Calculated properties

According to r2SCAN+rVV10 and r2SCAN, 2H-WTe2 has a Fröhlich α (electrons) of 0.046, a polaronic binding energy of a conduction electron of 1.2 meV, a m*_pol (electron) of 0.44 mₑ and a mean LO phonon frequency ω_LO of 26 meV.
At the DFT-r2SCAN level, ZnBeTe2 (Pna2_1, no. 33) shows a powder SHG coefficient of 15.4 pm/V, a largest nonlinear optical coefficient d with fundamental and second harmonic polarised in the same direction of 34.5 pm/V and a Miller's rule coefficient Δ of 0.061 pm/V.
According to r2SCAN+U, YCoTeO6 (P-31c) (at 600 K) has an a-axis phonon thermal conductivity κ_ph of 7.7 W m⁻¹ K⁻¹, a b-axis lattice thermal conductivity of 7.7 W m⁻¹ K⁻¹ and a c-axis phonon thermal conductivity k_ph of 5.2 W m⁻¹ K⁻¹.
At the r2SCAN+U level, Ca6MnO8 (Fm-3m, no. 225) (600 K) shows a phononic part of the thermal conductivity of 4.8 W m⁻¹ K⁻¹, an isotopically pure lattice thermal conductivity of 4.9 W m⁻¹ K⁻¹, a lattice thermal conductivity of a polycrystal with 100 nm grains of 3.7 W m⁻¹ K⁻¹, a phonon thermal diffusivity of 1.7 mm²/s, an isochoric volumetric heat capacity of 2.85 MJ/(m³ K) and a specific-heat-weighted anharmonic phonon linewidth in percent of frequency of 3.6.
At the r2SCAN and r2SCAN+rVV10 level, K2S3 (Cmc21) (remark: signs depend on the cell's orientation) shows an electronic term of the EO tensor element r33 of 12.8 pm/V, an electronic term of the EO tensor element r51 of 8.97 pm/V, an electronic term of the EO tensor element r13 of 7.20 pm/V, an electronic term of the EO tensor element r23 of 1.46 pm/V and an electronic term of the EO tensor element r42 of 1.21 pm/V.
At the DFT-HSE06 level, the O 1s core level of infinite-layer CaCuO2 shows a VBM-referenced binding energy (BE) of 527.03 eV.
At the DFT-r2SCAN level, Ca2CuO2Cl2 (I4/mmm, no. 139) shows a specific heat at constant volume at 298 K of 0.624 J/g·K.
At the DFT-r2SCAN level, the Zr 3d core level of Zr3As2 (Pnma, no. 62) (reference: zirconium, in space group 194) shows a binding energy below the Fermi energy of 179.17 eV, a core-level shift of 0.37 eV, an initial-state contribution to the core-level shift of 0.37 eV and a core-hole screening contribution to the binding energy shift of 0.00 eV.
At the HSE06 + SOC level, Cu2MgTiSe4 (I-42m, no. 121) shows an intrinsic carrier concentration n_i at T = 900 K of 9.7e+15 cm^-3.
According to r2SCAN + SOC, YSeS (Immm) (remark: The undoped crystal's own electrons and holes change the coefficient by 10 μV/K or more up to 10¹⁸ per cm³ at 600 K and up to 10²⁰ at 900 K, and the second set's often at heavier doping and lower temperature too. Those values, of which some even have their sign reversed, hang on the gap, and on giving electrons and holes the same relaxation time. r2SCAN usually makes a gap too narrow. HSE06 gives these bands a gap of 1.24 eV) has an undoped Seebeck coefficient at 600 K in the density-of-states scattering model of -519 uV/K and an undoped Seebeck coefficient at 900 K in the density-of-states scattering model of -431 uV/K.
At the DFT-r2SCAN level, Ag2MnGeS4 (I-4, no. 82) shows an Ag RMS displacement per axis at 0 K of 0.057 Å, a Mn RMS displacement per axis at 0 K of 0.053 Å, a Ge RMS displacement per axis at 0 K of 0.043 Å and a S RMS displacement per axis at 0 K of 0.055 Å.
According to DFT-r2SCAN, SrMgB2O5 (P21/c) (remark: without LO-TO splitting) has an ω_max(Γ) of 1440 cm^-1.
According to r2SCAN+U, ZnFeSi2O6 (C2/c, no. 15) has a highest lattice vibrational frequency of 1124 cm^-1, a highest zone-center longitudinal optical phonon frequency of 1124 cm^-1, a mean vibrational frequency of 462 cm^-1, a θ_D (from mean phonon frequency) of 887 K, a widest phononic band gap of 58 cm^-1 and a zero-point energy correction of 86.0 meV per atom.
According to DFT-HSE06, the Pb 4f7/2 core level of cubic PbZrO3 (Pm-3m, no. 221) has a VBM-referenced binding energy (BE) of 135.30 eV.
At the r2SCAN and PBEsol+U level, In3CrS6 (R3, no. 146) shows an elastic constant C15 of 5.2 GPa.
At the r2SCAN and r2SCAN+rVV10 level, Mo2Se3S (P3m1) shows a high-frequency relative permittivity of 12.7, a lattice contribution to the static dielectric constant of 0.27, an optical refractive index of 3.56, a birefringence of 1.408, a normal-incidence reflectance below the band gap of 0.315 and an α_el of 22.8 Å³ per formula unit.